Simulation summary

With r2SCAN+rVV10, we obtain for PbSe(100) (Fm-3m) on top of ZnGa₂O₄(100) (Fd-3m) a shortest interatomic distance across the interface of 2.28 Å and an interface dipole potential step ΔV of -1.00 eV.
Calculations on PtSe₂(0001) (P-3m1) on top of Li₂O(111) (Fm-3m) with r2SCAN+rVV10 yield a shortest interatomic distance across the interface of 2.72 Å and an interface dipole potential step ΔV of 0.97 eV.
Calculations on Pd₂B(010) (Pnnm) on top of GeSe(100) (Pnma) with r2SCAN+rVV10 yield a shortest interatomic distance across the interface of 2.47 Å and an interface dipole potential step ΔV of 0.38 eV.
With r2SCAN+rVV10, we obtain for CoSi₂(111) (Fm-3m) on top of RbHgF₃(100) (Pm-3m) a shortest interatomic distance across the interface of 1.65 Å and an interface dipole potential step ΔV of 0.90 eV.
Calculations on YPt₃(111) (Pm-3m) on top of SnS₂(0001) (P-3m1) with r2SCAN+rVV10 yield a shortest interatomic distance across the interface of 2.33 Å and an interface dipole potential step ΔV of -1.10 eV.
Calculations on P6222 TaGe2(0001) on R-3m KLaS2(0001) with r2SCAN+rVV10 yield a shortest interatomic distance across the interface of 3.41 Å and an interface dipole potential step ΔV of 1.77 eV.
Calculations on LaCu₂(10-11) (P6/mmm) on top of FeAs₂(010) (Pnnm) with r2SCAN+rVV10 yield a shortest interatomic distance across the interface of 2.40 Å and an interface dipole potential step ΔV of -1.97 eV.
With r2SCAN+rVV10, we obtain for C(0001) (P6₃/mmc) on top of SrZrO₃(100) (Pm-3m) a shortest interatomic distance across the interface of 3.10 Å and an interface dipole potential step ΔV of -0.57 eV.
With r2SCAN+rVV10, we obtain for LaS(100) (Fm-3m) on top of Tm₂O₃(110) (Ia-3) a shortest interatomic distance across the interface of 2.46 Å and an interface dipole potential step ΔV of 0.64 eV.
Calculations on ScB₁₂(100) (Fm-3m) on top of Ba₄As₂O(001) (I4/mmm) with r2SCAN+rVV10 yield a shortest interatomic distance across the interface of 2.14 Å and an interface dipole potential step ΔV of 2.16 eV.
Calculations on SrSn(111) (Cmcm) on top of Ba₂HfS₄(110) (I4/mmm) with r2SCAN+rVV10 yield a shortest interatomic distance across the interface of 2.52 Å and an interface dipole potential step ΔV of -0.69 eV.
With r2SCAN+rVV10, we obtain for Pm-3m TmIn3(110) on Ia-3 Gd2O3(110) a shortest interatomic distance across the interface of 2.08 Å and an interface dipole potential step ΔV of 2.03 eV.
With r2SCAN+rVV10, we obtain for Hf(0001) (P6₃/mmc) on top of ZnSnF₆(01-12) (R-3) a shortest interatomic distance across the interface of 2.14 Å and an interface dipole potential step ΔV of -1.31 eV.
Calculations on YB₂(10-10) (P6/mmm) on top of LiB₃O₅(210) (Pna2₁) with r2SCAN+rVV10 yield a shortest interatomic distance across the interface of 1.39 Å.
Calculations on Pm-3m ScAl3(110) on P-4m2 AlGaAs2(100) [zincblende (110)] with r2SCAN+rVV10 yield a shortest interatomic distance across the interface of 2.61 Å and an interface dipole potential step ΔV of -1.26 eV.
With r2SCAN+rVV10, we obtain for Pm-3m TbMg(110) on R-3m Bi4Te3(01-15) a shortest interatomic distance across the interface of 2.67 Å and an interface dipole potential step ΔV of -0.32 eV.
With r2SCAN+rVV10, we obtain for Ag₂F(10-10) (P-3m1) on top of BaTiO₃(100) (P4mm) a shortest interatomic distance across the interface of 1.95 Å and an interface dipole potential step ΔV of 0.31 eV.
With r2SCAN+rVV10, we obtain for Ti₃Al(10-10) (P6₃/mmc) on top of TiO₂(101) (I4₁/amd) a shortest interatomic distance across the interface of 1.94 Å and an interface dipole potential step ΔV of -1.55 eV.
Calculations on Im-3m Na(110) on F-43m ZnSe(110) with r2SCAN+rVV10 yield a shortest interatomic distance across the interface of 2.82 Å and an interface dipole potential step ΔV of -1.23 eV.
With r2SCAN+rVV10, we obtain for Ta(110) (Im-3m) on top of P(010) (Cmce) a shortest interatomic distance across the interface of 2.44 Å and an interface dipole potential step ΔV of 0.76 eV.
Calculations on Nb₂GaC(0001) (P6₃/mmc) on top of BaO(100) (Fm-3m) with r2SCAN+rVV10 yield a shortest interatomic distance across the interface of 2.06 Å and an interface dipole potential step ΔV of 3.92 eV.
With r2SCAN+rVV10, we obtain for Tb(0001) (P6₃/mmc) on top of ZnS(10-10) (P6₃mc) [4H polytype] a shortest interatomic distance across the interface of 2.68 Å and an interface dipole potential step ΔV of -0.55 eV.
With r2SCAN+rVV10, we obtain for IrSi(101) (Pnma) on top of GaSb(110) (F-43m) a shortest interatomic distance across the interface of 2.45 Å and an interface dipole potential step ΔV of 0.79 eV.
With r2SCAN+rVV10, we obtain for TaN(100) (Fm-3m) on top of AlInAs₂(100) (P-4m2) [zincblende (110)] a shortest interatomic distance across the interface of 1.92 Å and an interface dipole potential step ΔV of -1.91 eV.
Calculations on Pm-3m ZrIr3(110) on Cmmm Ta5B6(010) with r2SCAN+rVV10 yield a shortest interatomic distance across the interface of 1.90 Å.
Calculations on Pd₂Si(10-10) (P-62m) on top of BaTiO₃(110) (P4mm) with r2SCAN+rVV10 yield a shortest interatomic distance across the interface of 1.67 Å and an interface dipole potential step ΔV of 1.08 eV.
Calculations on Ti₉Se₂(010) (Pbam) on top of SrMg₂Bi₂(0001) (P-3m1) with r2SCAN+rVV10 yield a shortest interatomic distance across the interface of 2.70 Å and an interface dipole potential step ΔV of 0.78 eV.
With r2SCAN+rVV10, we obtain for Ti₃AlC(110) (Pm-3m) on top of Te₃SeO₈(001) (P-1) a shortest interatomic distance across the interface of 1.82 Å and an interface dipole potential step ΔV of -0.79 eV.
With r2SCAN+rVV10, we obtain for Cu₃Au(110) (Pm-3m) on top of CaNb₂O₄(010) (Pbcm) a shortest interatomic distance across the interface of 2.87 Å and an interface dipole potential step ΔV of 2.24 eV.
With r2SCAN+rVV10, we obtain for P63/mmc V2AlC(0001) on P-3m1 Cs2PtC2(10-10) a shortest interatomic distance across the interface of 3.51 Å and an interface dipole potential step ΔV of 3.06 eV.
With r2SCAN+rVV10, we obtain for Pm-3m Pd3Sn(110) on C2/m Ga2O3(100) a shortest interatomic distance across the interface of 2.26 Å and an interface dipole potential step ΔV of -0.13 eV.
With r2SCAN+rVV10, we obtain for Ti₅Al₂C₃(0001) (R-3m) on top of Cu₂GeSe₃(010) (Cc) a shortest interatomic distance across the interface of 2.48 Å and an interface dipole potential step ΔV of 0.20 eV.